Simulation summary

At the r2SCAN level, AuMn4SiC2 (space group P-6m2) shows a partial DOS of Mn 3d states at EF per eV and Mn atom of 0.53, a partial DOS of Au 5d states at EF per eV and Au atom of 0.056, a partial DOS of Si 3p states at EF per eV and Si atom of 0.15 and a partial DOS of C 2p states at EF per eV and C atom of 0.094.